DFT results

* Mo1 S1 Se1 (P-6m2), pressurized to 2 GPa: DFT (LDA) minimum optical phonon frequency ω_min at the Γ point (imaginary modes negative) 39.48 cm⁻¹
* Ba2 Cl2 Co1 O6 Se2 (Pnnm), -1.5% strain along the [010] axis, no transverse cell relaxation: DFT-PBEsol (remark: doubtful) electron effective mass 5.56 m₀
* Al2 In1 N5 Sc2 (Immm), -1.5% uniaxial deformation along [100]: DFT-PBEsol harmonic average of the effective mass of holes over crystal directions 0.504 m₀, E_strained − E_unstrained 3.198 meV per atom, tension-positive uniaxial stress -6.419 GPa
* Lu1 O3 Y1 (P3m1), -0.5% uniaxial deformation along [11-20]: mBJ calculated minimum vertical band gap 6.455 eV